Relaxed structures from a DFT study of a W vacancy near the interface of amorphous HfO2 on monolayer WSe2

They can include metastable forms and reference structures, such as a clean host or a free molecule. Learned potentials proposed many of the starting structures, and made any amorphous part.

A periodic cell (H16Hf100O208Se64W31, charge -3, net moment 3 μB), relaxed in HSE06+D3(BJ):
419
Lattice="13.1978 11.4296 0 -13.1978 11.4296 0 0 0 20.1295" pbc="T T T"
Se -4.53 6.405 1.537
Se -4.562 12.085 1.537
Se 1.88 12.167 1.505
Se -6.236 14.922 1.532
Se -2.912 14.958 1.54
Se -4.585 17.853 1.538
Se -2.852 3.516 1.57
Se 0.397 3.493 1.592
Se 3.647 3.458 1.611
Se 2.022 6.335 1.606
Se 5.273 6.341 1.567
Se -1.215 6.371 1.576
Se 0.428 9.244 1.595
Se -9.553 9.257 1.621
Se -6.19 9.252 1.565
Se -2.873 9.254 1.563
Se 6.942 9.32 1.647
Se 10.287 9.264 1.591
Se -11.178 12.061 1.628
Se -7.892 12.092 1.601
Se -1.303 12.122 1.555
Se 8.684 12.121 1.573
Se 11.967 12.091 1.608
Se 7.018 14.947 1.557
Se 0.332 14.987 1.551
Se -1.273 17.826 1.569
Se 2.017 17.802 1.609
Se 5.294 17.787 1.573
Se 0.382 20.661 1.603
Se 3.64 9.337 1.746
Se 3.674 14.869 1.655
Se 5.241 12.082 1.81
W -6.178 5.443 3.181
W -2.878 5.438 3.199
W 3.662 5.368 3.24
W 5.29 8.219 3.242
W -7.865 8.294 3.198
W -4.533 8.306 3.197
W -1.243 8.281 3.222
W 8.628 8.309 3.22
W -6.2 11.153 3.212
W -2.932 11.157 3.216
W 0.327 11.181 3.214
W -7.866 13.993 3.235
W -4.565 13.993 3.177
W -1.299 14.02 3.215
W 1.917 14 3.227
W 8.691 14.024 3.224
W -6.22 16.829 3.17
W 3.657 16.832 3.237
W -2.937 16.866 3.188
W 0.337 16.866 3.235
W -1.279 19.714 3.24
W 2.017 2.529 3.274
W -1.242 2.564 3.255
W 0.378 5.388 3.251
W 2.047 8.222 3.259
W -12.81 11.119 3.282
W -9.519 11.133 3.281
W 10.311 11.161 3.251
W 7.085 11.259 3.292
W 5.435 14.067 3.3
W 2.024 19.707 3.263
Se 5.344 6.311 4.837
Se -4.537 6.398 4.828
Se -6.199 9.235 4.847
Se 2.07 12.057 4.757
Se -6.176 14.95 4.828
Se -2.953 14.972 4.85
Se -4.591 17.808 4.829
Se 5.346 17.806 4.815
Se 0.378 3.511 4.922
Se 3.67 3.482 4.899
Se -2.886 3.563 4.878
Se 2.019 6.329 4.9
Se -1.262 6.387 4.888
Se 3.725 9.126 4.938
Se -9.493 9.208 4.904
Se -2.896 9.247 4.87
Se 10.269 9.24 4.895
Se 0.412 9.261 4.866
Se 6.947 9.263 4.854
Se -11.165 12.065 4.941
Se -7.824 12.105 4.904
Se -4.564 12.114 4.865
Se -1.299 12.12 4.879
Se 11.946 12.096 4.921
Se 8.727 12.158 4.934
Se 3.628 14.902 4.864
Se 0.317 14.971 4.898
Se 7.093 15.029 4.884
Se -1.315 17.805 4.883
Se 2.002 17.784 4.882
Se 0.369 20.635 4.919
Se 5.47 12.206 5.073
H 2.993 5.906 6.969
H -7.3 6.558 7.027
H 2.932 17.229 7.024
H 5.862 6.672 7.053
O 5.414 14.881 7.244
H -4.728 7.049 7.296
O -7.746 14.887 7.271
H -4.717 18.535 7.308
H 0.413 11.742 7.425
H 0.387 0.346 7.539
O 3.551 6.119 7.728
O 0.132 10.867 7.721
O 3.553 17.524 7.698
O 0.156 22.28 7.712
O 0.953 2.071 7.782
O -2.24 2.551 7.79
O 0.981 13.562 7.763
O -2.208 13.924 7.838
O -7.014 6.251 7.898
O 6.165 6.329 7.905
Hf 5.974 13.108 7.899
O -4.812 7.718 7.985
O 8.407 7.758 8.014
Hf -7.226 13.178 8.085
O -10.388 9.411 8.204
O 2.8 9.395 8.233
O -9.164 12.414 8.285
O 4.035 12.399 8.275
O 7.977 12.768 8.402
O -0.122 5.021 8.525
O -5.223 12.792 8.459
O -0.103 16.475 8.509
Hf -0.519 3.136 8.609
O 1.037 7.671 8.562
Hf -0.491 14.599 8.602
O 1.058 19.093 8.566
Hf 5.001 4.731 8.722
Hf 5.015 16.095 8.738
O -1.27 8.628 8.909
O 6.035 11.138 8.895
O -7.162 11.178 8.934
O -1.253 20.063 8.923
O -2.528 6.383 9.023
O -2.519 17.828 9.041
O 3.188 3.803 9.146
Hf 2.986 7.53 9.116
Hf 0.648 9.654 9.103
Hf -10.794 13.333 9.094
Hf 2.42 13.334 9.066
Hf 3.034 18.959 9.08
Hf 0.685 21.072 9.102
O 3.173 15.258 9.197
Hf -3.201 8.241 9.294
O 5.006 8.534 9.348
O -8.152 8.594 9.26
Hf -9.108 10.501 9.282
Hf 4.086 10.498 9.272
Hf 9.892 13.456 9.291
Hf -3.186 19.693 9.332
Hf -3.277 13.452 9.352
Hf -6.393 7.465 9.465
Hf 6.831 7.506 9.495
Hf -0.471 6.686 9.56
O 5.846 14.295 9.63
O -4.43 15.174 9.623
O 8.767 15.167 9.586
Hf -0.46 18.129 9.558
O -3.341 11.21 9.721
O 9.852 11.228 9.674
O -7.363 14.358 9.696
O -5.1 9.188 9.834
O -11.078 11.412 9.839
O 2.113 11.422 9.815
O 8.121 9.212 9.886
Hf -5.392 11.222 9.873
Hf 7.783 11.248 9.863
O -1.391 1.34 10.132
O 4.253 17.648 10.143
O 0.861 2.939 10.226
O 4.069 6.048 10.225
O 0.815 14.306 10.234
O 6.535 16.838 10.221
O -6.717 16.943 10.202
O -1.912 3.626 10.335
O -1.49 12.751 10.309
O -1.907 15.064 10.323
Hf -3.293 5.168 10.582
O 1.639 6.248 10.621
O 2.227 9.057 10.647
Hf -3.273 16.616 10.599
O 1.74 17.635 10.614
O 2.269 20.463 10.634
O -4.408 7.025 10.705
O -4.383 18.479 10.743
O -0.165 10.574 10.917
O -0.149 21.988 10.913
Hf 2.379 4.369 11.002
O 8.352 12.881 11.048
Hf -5.9 14.752 11.039
Hf 7.255 14.752 10.985
Hf 2.311 15.715 11.047
O -4.831 12.875 11.095
O -9.996 13.583 11.124
O 3.176 13.563 11.131
O -0.09 8.01 11.203
O -2.721 8.975 11.207
Hf 11.169 11.155 11.243
O -0.045 19.414 11.194
O -2.69 20.436 11.238
O -8.869 10.762 11.345
O 4.321 10.768 11.337
O -1.65 6.066 11.385
Hf -2.063 11.085 11.357
O -1.627 17.496 11.398
O -6.8 7.846 11.558
O 6.387 7.858 11.6
O -6.113 10.493 11.689
O 7.064 10.503 11.705
Hf -0.546 2.655 11.765
Hf 1.664 10.985 11.824
Hf -0.604 14.03 11.808
Hf 5.225 6.083 11.908
Hf -11.53 10.941 11.854
Hf 5.257 17.498 11.892
O -4.377 4.338 12.096
Hf 1.711 7.737 12.132
Hf -4.739 8.732 12.052
Hf 8.46 8.784 12.096
O -4.367 15.802 12.119
Hf 1.764 19.126 12.126
O -6.925 13.329 12.293
O 6.284 13.321 12.304
O 3.755 16.156 12.343
O 0.89 4.214 12.389
O 3.758 4.707 12.405
Hf -8.825 12.703 12.416
Hf 4.383 12.693 12.409
O 0.825 15.601 12.391
O 3.814 7.817 12.482
O -6.877 15.876 12.536
O 3.853 19.24 12.484
Hf -7.894 9.363 12.607
Hf 5.282 9.38 12.629
O 11.21 12.727 12.572
O 6.29 15.833 12.557
O 0.728 1.214 12.656
Hf -1.501 7.628 12.663
O 0.736 12.65 12.655
Hf -1.473 19.074 12.665
O -1.951 12.635 12.776
O 9.353 10.649 12.919
O -3.824 10.654 12.886
Hf -5.567 11.95 13.121
O 1.335 9.489 13.178
Hf 7.628 11.941 13.156
O 1.386 20.861 13.177
O -1.4 3.691 13.321
O -10.267 11.59 13.333
O 2.928 11.592 13.328
O -1.493 15.121 13.306
O -3.456 8.017 13.489
O 0.458 18.398 13.531
O 0.442 7.032 13.572
O -7.595 11.289 13.621
O 5.574 11.286 13.646
O -3.441 19.514 13.552
O -6.021 8.915 13.686
O 7.145 8.945 13.731
O -1.296 9.492 13.687
O -4.655 13.693 13.782
O 8.597 13.652 13.785
O -1.201 20.854 13.771
Hf 7.859 15.623 13.918
Hf -5.35 15.677 13.94
O -9.519 13.896 13.981
O 3.68 13.906 13.959
Hf 0.028 5.018 14.134
O -5.203 6.191 14.112
O 5.236 6.318 14.087
Hf -0.051 16.43 14.1
O 5.285 17.742 14.062
Hf -2.631 2.368 14.202
O -1.756 6.167 14.151
O -1.792 17.627 14.154
O -5.225 17.67 14.155
Hf -2.693 13.816 14.274
Hf 4.289 4.345 14.431
Hf 4.342 15.771 14.393
Hf -11.341 12.95 14.456
Hf 1.865 12.967 14.454
O 2.709 5.581 14.634
O -8.329 8.988 14.63
O 2.781 17.006 14.605
O 4.801 9.003 14.661
O 0.668 3.103 14.848
Hf 10.31 9.946 14.792
Hf -2.967 10.026 14.789
O 0.616 14.501 14.81
O -3.601 4.222 15.132
Hf -6.522 7.535 15.095
Hf 6.614 7.564 15.127
Hf 0.337 9.431 15.067
O -5.507 11.358 15.104
O 10.595 11.974 15.065
O -6.954 15.298 15.082
O 6.274 15.272 15.096
Hf -3.442 6.471 15.157
O 7.629 11.478 15.156
O -3.605 15.69 15.157
Hf -3.459 17.919 15.21
Hf 0.404 20.754 15.151
Hf 3.496 7.289 15.276
O -3.007 12.074 15.314
Hf 3.572 18.705 15.259
O -11.982 11.239 15.442
O 1.23 11.247 15.445
Hf -7.555 10.729 15.569
Hf 5.591 10.774 15.621
O 2.01 8.549 15.773
O 2.241 20.095 15.77
O -3.035 8.341 15.929
O -1.275 10.331 16.017
O -2.996 19.726 16.029
O -1.721 2.599 16.086
O -1.734 14.016 16.119
O -0.085 16.557 16.099
O -0.056 5.168 16.16
O -1.218 21.572 16.198
O -7.947 7.102 16.426
O 5.175 7.111 16.449
O 2.283 2.06 16.467
O 4.227 3.949 16.527
O -5.215 6.847 16.451
O 7.929 6.907 16.489
O 2.254 13.523 16.461
O 4.24 15.387 16.505
O -6.496 9.365 16.609
O 0.01 19.245 16.619
O 6.61 9.407 16.679
O -7.114 12.561 16.651
O -9.163 11.078 16.81
O 3.98 11.113 16.845
O 6.037 12.564 16.767
Hf 0.218 3.203 16.91
O -0.365 8.015 16.859
O 9.565 10.651 16.907
Hf -4.893 12.2 16.942
O -5.072 14.277 16.879
O 8.101 14.279 16.925
Hf 0.218 14.632 16.887
Hf 11.416 11.984 17.024
Hf 8.216 12.197 17.049
O -2.987 5.794 17.067
O 2.941 6.611 17.099
Hf -7.006 14.802 17.074
Hf 6.179 14.836 17.107
O -3.048 17.255 17.137
O 3.019 17.998 17.08
Hf -3.133 3.689 17.245
O -3.581 10.591 17.16
Hf -1.82 11.999 17.158
Hf -3.107 15.162 17.305
Hf -11.254 11.559 17.396
Hf 1.937 11.595 17.424
O 0.068 1.165 17.572
O 0.061 12.617 17.594
Hf -2.382 8.891 17.792
Hf -0.761 17.613 17.81
Hf 1.76 19.414 17.818
Hf -0.87 6.086 17.908
Hf 1.624 7.982 17.851
O 9.951 13.055 17.903
Hf -2.661 20.432 17.907
O -3.247 13.106 18.014
O -6.778 16.564 18.035
Hf 3.202 3.084 18.078
Hf 3.193 14.587 18.073
O -1.295 15.569 18.139
O 6.472 16.579 18.053
O -1.319 4.06 18.161
Hf -5.003 6.44 18.341
Hf 4.679 6.46 18.269
O 1.371 9.941 18.265
O 1.404 15.246 18.318
Hf 4.775 17.907 18.252
O 1.395 21.35 18.253
O 1.409 3.73 18.368
Hf -8.111 11.919 18.43
Hf -5.116 17.844 18.36
O -5.882 11.481 18.546
Hf 5.03 11.983 18.543
O -4.322 8.381 18.598
Hf -6.099 9.432 18.574
O 7.325 11.444 18.65
O 8.759 8.404 18.695
Hf 6.891 9.424 18.689
O -1.467 10.533 18.705
O -7.978 13.991 18.652
O 5.194 14.065 18.693
O 11.461 10.669 18.764
O -10.084 12.536 18.779
O 3.081 12.617 18.78
O -1.809 18.976 18.793
O -4.175 4.577 18.928
O 0.745 6.584 18.877
O -1.984 7.367 18.92
O -6.703 7.494 18.923
O -4.247 16.002 18.947
O 0.816 18.054 18.858
O 3.661 19.508 18.946
O 6.384 7.454 18.968
H -0.534 10.43 18.953
O 3.616 4.913 19.141
O 3.452 7.934 19.059
O 3.634 16.409 19.148
H -9.038 8.908 19.167
O -7.926 10.083 19.164
O 5.158 10.141 19.212
H -0.863 21.977 19.151
H 2.713 5.23 19.315
H 2.728 16.742 19.274
H 8.53 15.456 19.546
H -4.722 15.426 19.554
H 3.661 8.553 19.786

A periodic cell (H16Hf100O208Se64W31, charge -4), relaxed in HSE06+D3(BJ):
419
Lattice="13.1978 11.4296 0 -13.1978 11.4296 0 0 0 20.1295" pbc="T T T"
Se -4.514 6.431 1.536
Se -4.557 12.106 1.538
Se -1.304 12.148 1.546
Se 1.863 12.222 1.468
Se -6.235 14.935 1.533
Se -2.918 14.979 1.535
Se 0.322 15.027 1.534
Se 7.046 14.985 1.541
Se -4.591 17.865 1.532
Se -2.836 3.54 1.571
Se 0.409 3.511 1.598
Se 3.656 3.472 1.621
Se 2.031 6.349 1.619
Se 5.276 6.342 1.574
Se -1.201 6.394 1.581
Se -9.544 9.279 1.621
Se -6.178 9.274 1.566
Se -2.857 9.276 1.564
Se 0.454 9.26 1.597
Se 6.946 9.33 1.618
Se 10.293 9.288 1.581
Se -11.167 12.081 1.633
Se -7.885 12.11 1.607
Se 8.705 12.148 1.569
Se 11.981 12.114 1.606
Se 3.671 14.907 1.644
Se 2.022 17.831 1.602
Se 5.304 17.812 1.568
Se -1.273 17.853 1.556
Se 0.39 20.686 1.599
Se 5.289 12.132 1.73
Se 3.665 9.352 1.776
W -6.164 5.466 3.176
W -2.867 5.461 3.2
W 5.316 8.236 3.23
W -7.855 8.316 3.196
W -4.519 8.329 3.197
W -1.226 8.306 3.223
W 8.627 8.33 3.203
W -6.192 11.173 3.216
W -2.925 11.182 3.214
W 0.333 11.211 3.197
W 10.32 11.187 3.244
W -7.858 14.009 3.244
W -4.564 14.012 3.179
W 1.906 14.04 3.207
W 8.7 14.05 3.218
W -1.299 14.051 3.204
W -6.219 16.838 3.173
W -2.935 16.89 3.179
W 0.334 16.895 3.226
W 3.662 16.858 3.228
W -1.275 19.736 3.231
W 2.026 2.545 3.283
W -1.231 2.581 3.257
W 0.386 5.403 3.258
W 3.667 5.377 3.253
W 2.07 8.236 3.275
W -12.802 11.139 3.283
W -9.511 11.151 3.285
W 7.11 11.247 3.271
W 5.452 14.118 3.272
W 2.031 19.73 3.259
Se 2.104 12.089 4.675
Se 5.355 6.336 4.841
Se -4.528 6.42 4.827
Se -6.188 9.253 4.848
Se 6.961 9.279 4.846
Se 3.635 14.924 4.844
Se -6.168 14.967 4.837
Se -2.948 14.998 4.843
Se -4.585 17.833 4.819
Se 5.355 17.825 4.809
Se 0.385 3.526 4.929
Se 3.678 3.494 4.911
Se -2.878 3.583 4.877
Se 2.022 6.339 4.909
Se -1.252 6.412 4.89
Se 3.728 9.122 4.942
Se -9.485 9.223 4.903
Se -2.881 9.272 4.869
Se 0.43 9.29 4.865
Se 10.269 9.259 4.881
Se -11.158 12.079 4.946
Se -7.815 12.119 4.911
Se -4.554 12.134 4.867
Se -1.289 12.148 4.869
Se 11.951 12.113 4.92
Se 8.726 12.173 4.919
Se 0.315 15.005 4.89
Se 7.099 15.051 4.877
Se -1.315 17.831 4.875
Se 2.006 17.806 4.875
Se 0.372 20.652 4.914
Se 5.47 12.221 5.014
H 3.022 5.913 6.96
H -7.279 6.54 7.025
H 2.963 17.23 7.003
H 5.894 6.651 7.059
O 5.422 14.874 7.242
H -4.736 7.059 7.29
O -7.746 14.896 7.281
H -4.718 18.569 7.309
H 0.416 11.745 7.437
H 0.394 0.343 7.537
O 3.561 6.114 7.736
O 0.139 10.866 7.725
O 3.568 17.52 7.694
O 0.161 22.278 7.71
O 0.957 2.069 7.785
O -2.247 2.556 7.784
O 0.987 13.549 7.761
O -2.214 13.932 7.833
O -6.998 6.238 7.9
O 6.184 6.321 7.92
Hf 5.98 13.098 7.886
O -4.818 7.725 7.982
O 8.404 7.782 8.023
Hf -7.226 13.184 8.085
O -10.384 9.409 8.196
O 2.799 9.394 8.243
O -9.163 12.419 8.283
O 4.04 12.39 8.271
O 7.979 12.759 8.393
O -0.13 5.008 8.539
O -5.225 12.796 8.456
O -0.107 16.464 8.518
Hf -0.525 3.12 8.611
O 1.039 7.659 8.564
Hf -0.49 14.584 8.601
O 1.063 19.087 8.56
Hf 5.008 4.734 8.739
Hf 5.028 16.085 8.739
O -1.27 8.62 8.901
O 6.041 11.138 8.903
O -7.167 11.187 8.943
O -1.251 20.067 8.924
O -2.532 6.379 9.017
O -2.523 17.836 9.036
Hf 2.991 7.529 9.115
Hf 0.649 9.642 9.1
Hf -10.789 13.337 9.098
Hf 2.431 13.331 9.063
Hf 3.044 18.955 9.071
Hf 0.699 21.068 9.095
O 3.194 3.808 9.166
O 3.183 15.259 9.19
Hf -3.204 8.238 9.288
O 5.014 8.536 9.34
O -8.145 8.603 9.251
Hf -9.111 10.502 9.283
Hf 4.095 10.492 9.284
Hf 9.878 13.456 9.281
Hf -3.187 19.703 9.341
Hf -3.278 13.459 9.35
Hf -6.397 7.463 9.467
Hf 6.832 7.511 9.509
Hf -0.464 18.13 9.547
Hf -0.475 6.68 9.559
O 5.855 14.281 9.624
O -4.435 15.179 9.626
O 8.76 15.168 9.578
O -3.345 11.22 9.714
O 9.851 11.231 9.668
O -7.359 14.36 9.703
O -5.101 9.193 9.832
O -11.072 11.412 9.831
O 2.125 11.425 9.827
O 8.119 9.218 9.909
Hf -5.396 11.227 9.874
Hf 7.78 11.253 9.883
O -1.368 1.339 10.098
O 4.292 17.67 10.129
O 0.864 2.939 10.229
O 4.083 6.071 10.233
O 0.824 14.301 10.228
O 6.545 16.821 10.234
O -6.71 16.94 10.225
O -1.923 3.615 10.343
O -1.475 12.755 10.282
O -1.914 15.062 10.325
Hf -3.301 5.165 10.575
O 1.643 6.239 10.628
Hf -3.276 16.619 10.596
O 1.778 17.635 10.602
O 2.287 20.462 10.623
O -4.411 7.027 10.695
O 2.229 9.051 10.651
O -4.374 18.486 10.746
O -0.179 10.566 10.901
O -0.127 21.985 10.903
Hf 2.375 4.365 11.017
O 8.361 12.894 11.03
Hf 7.255 14.74 10.99
Hf 2.319 15.706 11.044
O -4.831 12.88 11.094
O -9.997 13.574 11.132
O 3.196 13.576 11.126
Hf -5.9 14.759 11.05
O -0.09 8.005 11.197
O -2.722 8.979 11.198
Hf 11.199 11.161 11.209
O -0.029 19.405 11.184
O -2.684 20.463 11.241
O 4.357 10.754 11.34
Hf -2.069 11.094 11.341
O -1.659 6.065 11.38
O -8.885 10.763 11.354
O -1.624 17.498 11.385
O -6.794 7.847 11.56
O 6.387 7.861 11.612
O -6.121 10.498 11.687
O 7.075 10.509 11.737
Hf -0.543 2.652 11.761
Hf 1.638 10.978 11.822
Hf -0.596 14.031 11.802
Hf 5.228 6.09 11.927
Hf -11.504 10.939 11.854
Hf 5.268 17.493 11.895
Hf -4.736 8.735 12.047
O -4.389 4.348 12.089
Hf 1.714 7.731 12.137
Hf 8.47 8.787 12.113
O -4.37 15.817 12.123
Hf 1.784 19.123 12.115
O -6.923 13.33 12.294
O 6.29 13.297 12.311
O 3.759 16.164 12.336
O 0.885 4.199 12.399
O 3.756 4.715 12.414
Hf -8.822 12.709 12.429
Hf 4.384 12.672 12.403
O 0.835 15.599 12.382
O 3.81 7.819 12.517
O 11.213 12.716 12.546
O 3.865 19.236 12.486
Hf -7.887 9.367 12.61
O 0.73 12.648 12.648
O 6.275 15.812 12.573
O -6.886 15.871 12.557
O 0.733 1.207 12.651
Hf -1.501 7.626 12.66
Hf 5.3 9.379 12.672
O -1.967 12.651 12.741
Hf -1.442 19.057 12.665
O -3.83 10.654 12.879
O 9.327 10.635 12.989
Hf -5.561 11.954 13.124
O 1.311 9.479 13.172
Hf 7.611 11.932 13.215
O 1.401 20.856 13.168
O -1.413 3.68 13.316
O -10.262 11.592 13.348
O 2.913 11.581 13.295
O -1.466 15.118 13.313
O 0.434 6.998 13.547
O -3.462 8.004 13.476
O 0.49 18.377 13.514
O -3.401 19.488 13.534
O -7.589 11.293 13.625
O -6.011 8.922 13.687
O -1.312 9.49 13.695
O 5.558 11.272 13.69
O 7.176 8.93 13.751
O 8.617 13.649 13.76
O -4.656 13.698 13.777
O -1.173 20.829 13.782
Hf 7.865 15.614 13.919
O -9.519 13.904 13.987
O 3.698 13.887 13.955
Hf -5.351 15.685 13.953
Hf 0.007 5.01 14.138
O -5.209 6.181 14.116
O -1.766 6.16 14.149
O 5.256 6.321 14.107
Hf -0.007 16.411 14.116
O 5.293 17.738 14.065
Hf -2.624 2.345 14.197
O -1.751 17.614 14.158
O -5.217 17.677 14.179
Hf -2.686 13.821 14.264
Hf 4.305 4.351 14.445
Hf 4.361 15.748 14.382
Hf 1.878 12.936 14.469
Hf -11.344 12.952 14.459
O -8.318 8.992 14.629
O 2.799 16.98 14.611
O 2.734 5.584 14.652
O 4.846 8.968 14.687
Hf 10.336 9.927 14.786
Hf -2.99 10.023 14.799
O 0.651 14.485 14.805
O 0.647 3.092 14.852
O 10.669 11.948 15.038
O -3.61 4.206 15.141
Hf -6.521 7.541 15.094
Hf 0.324 9.453 15.062
O -5.493 11.374 15.111
O -6.941 15.307 15.115
O 6.29 15.253 15.107
O -3.609 15.674 15.143
Hf -3.451 6.467 15.159
Hf 6.632 7.571 15.173
O 7.556 11.621 15.225
Hf -3.424 17.912 15.196
Hf 0.418 20.748 15.163
Hf 3.511 7.301 15.279
O -2.957 12.07 15.282
Hf 3.579 18.693 15.254
O -11.986 11.241 15.442
O 1.108 11.275 15.416
Hf -7.55 10.739 15.574
O 1.971 8.515 15.749
Hf 5.497 10.817 15.693
O 2.261 20.094 15.757
O -3.051 8.329 15.926
O -3.063 19.733 16.032
O -1.74 2.588 16.093
O -1.311 10.273 16.055
O -1.711 14.033 16.101
O -0.011 16.536 16.113
O -0.075 5.16 16.163
O -1.222 21.537 16.226
O 3.691 11.08 16.343
O -5.213 6.872 16.448
O -7.945 7.116 16.427
O 2.276 2.059 16.466
O 4.227 3.948 16.541
O 5.178 7.101 16.482
O 2.242 13.527 16.485
O 4.255 15.343 16.5
O -5.257 18.251 16.545
O -6.497 9.38 16.614
O 0.036 19.222 16.59
O 6.629 9.419 16.678
O -7.109 12.574 16.661
O -9.161 11.086 16.808
Hf 0.198 3.196 16.914
O -0.393 7.992 16.89
O 9.542 10.669 16.877
O 8.085 14.247 16.944
O -5.066 14.299 16.926
Hf 0.265 14.603 16.908
Hf 11.405 11.97 17.019
Hf -4.883 12.211 16.964
O 5.977 12.506 17.034
O -2.858 17.228 17.033
O -3.012 5.782 17.07
O 2.93 6.625 17.105
O -3.595 10.592 17.132
Hf -1.787 12.001 17.137
Hf 8.183 12.18 17.132
Hf -7.003 14.812 17.107
Hf 6.188 14.856 17.128
O 3.029 17.992 17.074
Hf -3.147 3.676 17.25
Hf -3.062 15.174 17.284
Hf -11.262 11.556 17.396
Hf 2.045 11.567 17.387
O 0.057 1.153 17.572
O 0.073 12.606 17.583
Hf 1.593 7.98 17.844
Hf -2.369 8.9 17.777
Hf -0.76 17.595 17.78
Hf 1.763 19.401 17.814
Hf -0.889 6.082 17.924
O 9.944 13.045 17.913
Hf -2.716 20.433 17.917
O -3.221 13.101 17.991
O 6.495 16.612 18.018
Hf 3.189 3.078 18.079
Hf 3.238 14.552 18.084
O -6.834 16.566 18.117
O -1.337 4.049 18.163
O 1.389 9.935 18.232
O -1.257 15.544 18.155
O 1.392 21.34 18.233
Hf -4.977 6.458 18.337
Hf 4.622 6.46 18.298
Hf 4.783 17.92 18.257
O 1.389 3.71 18.372
Hf -8.115 11.923 18.434
O 1.448 15.19 18.364
Hf -5.213 17.867 18.437
O -4.318 8.404 18.593
Hf -6.095 9.44 18.578
O -5.879 11.494 18.558
O 8.697 8.415 18.697
Hf 6.82 9.436 18.67
O -1.48 10.546 18.711
O 3.299 12.554 18.706
O -7.993 13.991 18.667
O 11.406 10.67 18.771
O 7.403 11.426 18.837
O -10.092 12.531 18.779
O 5.247 14.24 18.813
O -1.818 18.986 18.752
O -4.184 4.577 18.932
O 0.73 6.569 18.884
O -2.021 7.358 18.915
O -6.689 7.504 18.928
O -4.206 16.081 18.911
O 0.816 18.056 18.855
O 3.665 19.518 18.939
O 6.311 7.486 19.011
O 5.064 10.242 18.976
H -0.55 10.464 18.971
O 3.401 7.923 19.097
Hf 5.305 12.187 19.065
O 3.632 16.425 19.126
O 3.561 4.907 19.151
H -9.036 8.921 19.16
O -7.926 10.091 19.166
H 2.715 16.739 19.217
H -0.93 21.972 19.181
H 2.652 5.214 19.315
H -4.672 4.046 19.57
H -4.597 15.49 19.564
H 3.582 8.527 19.846
